First-principles data

Crystal	System	Method	Result
gaseous V(NtBu)Me3	-	PBE0-D3(BJ)	permanent electric dipole moment 0.79 D; energy of the highest occupied molecular orbital -7.25 eV; calculated HOMO-LUMO separation 5.87 eV; zero-point energy (ZPE) 605.0 kJ mol⁻¹; standard-state entropy at 298 K 511 J/(mol K); ω of the strongest IR band (harmonic) 1349 cm-1
gaseous SbH2(NEtMe)	name: (ethylmethylamido)dihydridoantimony	ωB97M-V without VV10//ωB97X-D3(BJ)	net dipole moment 0.68 D
isolated neutral S–Cr atom pair	lowest electronic state found, positive if the Cr end is positive	scalar-relativistic r²SCAN	dipole moment at a separation of 0.5 Å 3.62 D; dipole moment at a separation of 0.6 Å 1.53 D; dipole moment at a separation of 0.7 Å 1.15 D; dipole moment at a separation of 0.8 Å 2.40 D; dipole moment at a separation of 0.9 Å 2.35 D; dipole moment at a separation of 1 Å 1.82 D
gaseous MoCl4(OtBu)	name: (tert-butoxo)tetrachloromolybdenum	ωB97M-V without VV10//ωB97X-D3(BJ)	net dipole moment 6.42 D